DFT results

amorphous In-Ga-Zn oxide (In:Ga:Zn = 2:1:2), Ga atom (with a share of the trapped electrons; neighbours O at 1.88, 1.89 and 1.95 Å; nearest metal Zn at 2.46 Å; 1.91 Å from the defect) at an O vacancy (charge 0; the missing O was bonded to 1 Ga and 3 Zn; nearest metals Zn at 1.2 Å, Ga at 1.9 Å, Zn at 2.3 Å, Zn at 2.6 Å and Zn at 3.6 Å) / r2SCAN meta-GGA (remark: not checked against measurements; a learned potential made the glass; with the core hole its sign may differ) / Ga 1s binding energy shift without final-state effects, relative to the Ga average in the defect-free film -0.11 eV / initial-state gallium 1s core-electron binding energy minus that of the same atom without the defect 0.01 eV
TaI₅ adsorbed on Si-terminated TaSi₂(101̄2) precovered with 13.8 H per nm², simulation cell of 1.53 nm² in the surface plane / rev-vdW-DF2 (remark: this method missed its lab check on clean surfaces; an adsorbed state may be short-lived; the clean surface was searched harder than the layer; it binds differently on the clean surface) / change in adsorption energy relative to the clean surface (positive = weaker binding) 1.55 eV
O vacancy with 2 N in place of 2 O beside it near the interface of SiO2 on the polar faces of GaN, interface 1, GaN (0001) (Ga face)/amorphous SiO₂, d = 0.7 Å into the SiO₂ / TASK (remark: one site in one model; one charge is only metastable; involves a charge at which two N have bonded as N2 or its anion; includes a wider rearrangement of the stack; its depth differs with its charge; the same calculation in HSE06 missed its lab check) / thermodynamic charge-state transition energy (+4/+3) from the valence band top of GaN -0.33 eV
4H-SiC in P63mc, Cd on Si's site, 4H polytype, charge 0, spin 1, on the hexagonal site of Si, about Cs symmetry, nucleus: C with 4 Si at 1.88 to 1.89 Å, 2.89 Å from the atom with the most spin / r²SCAN on HSE06 geometries / integrated spin magnetization in the atom's Voronoi volume 0.049 electrons
amorphous In-Ga-Zn oxide (In:Ga:Zn = 1:1:2), O atom (bonded to 2 Ga and 1 Zn; 2.64 Å from the defect) at interstitial H (charge -1; as a hydroxyl; nearest metals Zn at 2.4 Å, Zn at 2.5 Å, Zn at 2.5 Å, Ga at 2.5 Å and Zn at 2.9 Å) / HSE06 on r²SCAN geometries (remark: such values missed their lab check; a learned potential made the glass; it may ionize in a larger cell; metals trap two of the electrons, and in HSE06 such forms are almost never as stable as charge +1) / C_Q (e²qQ/h) of ¹⁷O 5.55 MHz
the gas-phase ligand exchange GaH2(C2H5) + BH3 → GaH3 + BH2CH2CH3 / r²SCAN-D4//ωB97X-D3(BJ) (remark: not checked against measurements) / enthalpy of reaction at 298 K -31.5 kJ/mol
clean anatase-TiO₂(101) slab, C atom (bonded to 2 F and C; one of 2 alike) of intact adsorbed hexafluorobutadiene, areal coverage of 0.86 per square nanometer / HSE06 ΔSCF on r²SCAN+rVV10 geometries (remark: its lab check passed, but had no case like this; at best metastable, as a reacted form is lower; less sure, as electrons probably drifted into a level that the hole pulls down) / C 1s core ionization energy (relative to the vacuum level of the surface with no adsorbate, calibrated using one experimental peak) 296.08 eV
the reaction Ir(MeCp)(cod)* → Ir(cyclo[CCH2CH2CHCHCH2CH2CH])(MeCp)* + H* on Ir(211) precovered with 1.1 (MeCp) per nm², 1.82 nm² cell, cod: 1,5-cyclooctadiene / RPBE//rev-vdW-DF2 (remark: an adsorbate's ring lies on the surface, and has nearly left its metal) / reaction barrier measured from the adsorbed reactant 0.52 eV
c-SrTiO₃:La (Pm-3m) with La_Sr on 6.25% of Sr sites, 1.0×10²¹ cm⁻³, periodic dopants in charge state q = 0, undoped lattice parameters from r2SCAN / r2SCAN meta-GGA (remark: not checked against measurements; forms that distort the whole host were lower) / average relative lattice constant change expected on relaxing the supercell 0.046 % / linear lattice strain per unit dopant concentration 0.44 Å³ / calculated E_g(strained) − E_g(unstrained) for the dopant-induced lattice strain alone -0.003 eV
HfSiO4 in I41/amd, interstitial In, in the lowest form on its migration path / DFT (PBEsol) (remark: a rival form or path lies close; not checked against measurements) / lowest eigenvalue of the elastic dipole tensor in charge state +1, with the Fermi level at the VBM (positive for lattice expansion) 13.4 eV / intermediate principal value of the force dipole tensor (elastic dipole, positive for dilation of the crystal) in the +1 charge state, E_F at the valence band top 21.6 eV / P_max(q = +1, E_F = E_VBM), largest eigenvalue of the elastic dipole tensor (positive = expansion) 35.7 eV
rhombohedral LaAlO₃ in R3̄c, no. 167, Ti-on-Al substitution, most favourable atomic arrangement for each defect charge / HSE06 hybrid DFT (remark: rough, as the host's stress is far from linear; not checked against measurements) / lowest eigenvalue of the elastic dipole tensor in charge state +1, with the Fermi level at the VBM (positive for lattice expansion) 6.3 eV / intermediate principal value of the force dipole tensor (elastic dipole, positive for dilation of the crystal) in the +1 charge state, E_F at the valence band top 6.9 eV / P_max(q = +1, E_F = E_VBM), largest eigenvalue of the elastic dipole tensor (positive = expansion) 6.9 eV
HF-assisted H₂O₂ oxidation of the Si-Si bond of the Si model cluster Si(SiH₃)₂F-SiH₃ in aqueous solution, 3 extra explicit H2O, preassociated etchant at 1 mol/L, multistep oxidation / ωB97M-V/C-PCM//B3LYP-D4 (remark: this method missed its lab check) / ΔG(separated reactants → reactant complex) at 25 °C 35.4 kJ/mol / relative Gibbs energy of TS1 (Si-O bond forming and H transfer, 25 °C, separated reactants taken as zero) 60.6 kJ/mol / Gibbs free energy of the intermediate (adduct) relative to the separated reactants at 25 °C 62.3 kJ/mol / relative free energy ΔG of transition state 2 (3 H transfers accompanying Si–O formation and rupture of Si–Si and O–O) at 25 °C with the separated reactants taken as zero 97.6 kJ/mol / product-complex free energy at 25 °C, referenced to the free reactants -492.4 kJ/mol